First-principles data

Within collision-limit rate theory on CCSD(T)//ωB97X-D3(BJ), the gas-phase formation of TiH<sub>3</sub>F and HF from TiH<sub>2</sub>F<sub>2</sub> and H<sub>2</sub> by protonolysis (remark: the same calculation in ωB97M-V missed its lab check on rates; no saddle was found, and the real rate may be far lower) is found to have an upper limit to log₁₀ k at 100 °C (high-pressure limit, k in cm³ molecule⁻¹ s⁻¹) of -39.4, an upper limit to log₁₀ k at 200 °C (high-pressure limit, k in cm³ molecule⁻¹ s⁻¹) of -32.8, an upper limit to log₁₀ k at 300 °C (high-pressure limit, k in cm³ molecule⁻¹ s⁻¹) of -28.5 and an upper limit to log₁₀ k at 400 °C (high-pressure limit, k in cm³ molecule⁻¹ s⁻¹) of -25.5.
Within collision-limit rate theory on PW6B95-D3(BJ)//ωB97X-D3(BJ), the homogeneous gas reaction in which YCl<sub>3</sub> and SiH(CH<sub>3</sub>)<sub>3</sub> swap ligands to yield YHCl<sub>2</sub> and SiCl(CH<sub>3</sub>)<sub>3</sub> (remark: not checked against measurements; no saddle was found, and the real rate may be far lower) is found to have an upper limit to log₁₀ k at 100 °C (high-pressure limit, k in cm³ molecule⁻¹ s⁻¹) of -25.6, an upper limit to log₁₀ k at 200 °C (high-pressure limit, k in cm³ molecule⁻¹ s⁻¹) of -22.0, an upper limit to log₁₀ k at 300 °C (high-pressure limit, k in cm³ molecule⁻¹ s⁻¹) of -19.6 and an upper limit to log₁₀ k at 400 °C (high-pressure limit, k in cm³ molecule⁻¹ s⁻¹) of -17.9.
the ligand-exchange reaction AlHF<sub>2</sub> + AlH<sub>3</sub> → AlH<sub>2</sub>F + AlH<sub>2</sub>F in the gas phase was studied in collision-limit rate theory on PW6B95-D3(BJ)//ωB97X-D3(BJ) (remark: not checked against measurements; no saddle was found, and the real rate may be far lower; the pair may be trapped as a complex), where its upper limit to log₁₀ k at 100 °C (high-pressure limit, k in cm³ molecule⁻¹ s⁻¹) equals -9.4, its upper limit to log₁₀ k at 200 °C (high-pressure limit, k in cm³ molecule⁻¹ s⁻¹) equals -9.4, its upper limit to log₁₀ k at 300 °C (high-pressure limit, k in cm³ molecule⁻¹ s⁻¹) equals -9.3 and its upper limit to log₁₀ k at 400 °C (high-pressure limit, k in cm³ molecule⁻¹ s⁻¹) equals -9.3.
Within collision-limit rate theory on r2SCAN-D4//ωB97X-D3(BJ), the homogeneous gas reaction in which AlH<sub>2</sub>Cl and BH<sub>3</sub> swap ligands to yield AlH<sub>3</sub> and BH<sub>2</sub>Cl (remark: not checked against measurements; no saddle was found, and the real rate may be far lower; the pair may be trapped as a complex) is found to have an upper limit to log₁₀ k at 100 °C (high-pressure limit, k in cm³ molecule⁻¹ s⁻¹) of -18.2, an upper limit to log₁₀ k at 200 °C (high-pressure limit, k in cm³ molecule⁻¹ s⁻¹) of -16.3, an upper limit to log₁₀ k at 300 °C (high-pressure limit, k in cm³ molecule⁻¹ s⁻¹) of -15.0 and an upper limit to log₁₀ k at 400 °C (high-pressure limit, k in cm³ molecule⁻¹ s⁻¹) of -14.1.
the gas-phase ligand exchange Ga(CH3)3 + Al(N(CH3)2)3 → Ga(N(CH3)2)(CH3)2 + Al(N(CH3)2)2(CH3) was studied in collision-limit rate theory on r2SCAN-D4//ωB97X-D3(BJ) (remark: not checked against measurements; no saddle was found, and the real rate may be far lower; the pair may be trapped as a complex), where its upper limit to log₁₀ k at 100 °C (high-pressure limit, k in cm³ molecule⁻¹ s⁻¹) equals -10.4, its upper limit to log₁₀ k at 200 °C (high-pressure limit, k in cm³ molecule⁻¹ s⁻¹) equals -10.0, its upper limit to log₁₀ k at 300 °C (high-pressure limit, k in cm³ molecule⁻¹ s⁻¹) equals -9.9 and its upper limit to log₁₀ k at 400 °C (high-pressure limit, k in cm³ molecule⁻¹ s⁻¹) equals -9.7.
Within collision-limit rate theory on PBE0-D3(BJ)//ωB97X-D3(BJ), the homogeneous gas reaction in which TaH<sub>2</sub>(CH<sub>3</sub>)Cl<sub>2</sub> and AlH<sub>3</sub> swap ligands to yield TaH<sub>3</sub>Cl<sub>2</sub> and AlH<sub>2</sub>(CH<sub>3</sub>) (remark: not checked against measurements; no saddle was found, and the real rate may be far lower; the pair may be trapped as a complex) is found to have an upper limit to log₁₀ k at 100 °C (high-pressure limit, k in cm³ molecule⁻¹ s⁻¹) of -9.4, an upper limit to log₁₀ k at 200 °C (high-pressure limit, k in cm³ molecule⁻¹ s⁻¹) of -9.3, an upper limit to log₁₀ k at 300 °C (high-pressure limit, k in cm³ molecule⁻¹ s⁻¹) of -9.3 and an upper limit to log₁₀ k at 400 °C (high-pressure limit, k in cm³ molecule⁻¹ s⁻¹) of -9.3.